Zn2LaBiO6 [R-3]; DSH; calculated Eg: 4.4 eV